Calculated properties

Al2GaSb3 (I-4m2)
functional: PBEsol
volume per atom: 29.1 A^3/atom

rock-salt sodium fluoride (Fm-3m)
functional: PBE
VRH shear modulus G: 29.35 GPa
E_VRH: 72.28 GPa
second-order elastic constant C11: 90.83 GPa
second-order elastic constant C12: 21.86 GPa
second-order elastic constant C44: 26.35 GPa
experiment: shear modulus 31 GPa (polycrystal, 298 K), Young's modulus 77 GPa (polycrystal, 298 K), C11 96.8 GPa (NaCl structure), C12 23.8 GPa (NaCl type, single crystal, 300 K), C44 28.1 GPa (295 K)

rhombohedral BaTiO3 (R3m), -3% uniaxial strain along [0001]
functional: PBEsol
⟨ε_⊥⟩: 0.456 %

C2SiTi (P-4m2)
functional: PBE
harmonic mean of the directional hole effective masses: 1.198 m_e
VRH shear modulus G: 64.65 GPa
E_VRH: 173.6 GPa
second-order elastic constant C11: 353.3 GPa
second-order elastic constant C12: 62.68 GPa

yttrium oxide (P-3m1), on the lattice of La2O3
functional: RPBE
theoretical minimum direct band gap: 3.782 eV
experiment: unstrained Y2O3 (Ia-3): band gap 5.6 eV (approximate)

rock-salt hafnium carbide
functional: PBE
volume per atom: 12.6 A^3/atom

Al2N3Sc (P3m1), +1% uniaxial strain along [0001]
functional: PBE
strain energy E_s: 1.209 meV per atom
tension-positive uniaxial stress: 3.243 GPa

rock-salt LiBr (Fm-3m)
functional: PBE
harmonic mean of the directional hole effective masses: 1.098 m_e
VRH shear modulus G: 16.36 GPa
E_VRH: 40.59 GPa
second-order elastic constant C11: 43.06 GPa
second-order elastic constant C12: 17.60 GPa
second-order elastic constant C44: 19.34 GPa
experiment: shear modulus 15.06 GPa (rock salt, 295 K, Hill average of single-crystal elastic constants, ultrasonic pulse), Young's modulus 37.67 GPa (NaCl structure, polycrystal, 298 K, Voigt-Reuss-Hill average of single-crystal constants, from single-crystal elastic constants), C11 39.4 GPa (single crystal, 298 K), C12 18.7 GPa (NaCl structure, single crystal, 298 K, adiabatic, ultrasonic), C44 19.1 GPa (single crystal, 298 K)